DFT results

| crystal | system | theory | remark | distance from the attacked Si to the leaving H [Å] | distance from the attacked Si to the molecule's O [Å] | distance from the molecule's O to the transferred H [Å] | distance from the leaving H to the transferred H [Å] |
|---|---|---|---|---|---|---|---|
| amorphous SiN:H containing 20 at.% hydrogen (modeled as Si44N62H26) | reaction Si-H + CH3OH → Si-OCH3 + H2 of one molecule with one Si-H bond, at one 1.49 Å bond picked for a low product, with the attacked Si bonded to 1 H and 3 N, and the leaving H to 1 Si, with the molecule beside it, before it reacts | r2SCAN+rVV10 | the glass is a bond-switching model | 1.48 | 3.66 | 0.97 | 3.14 |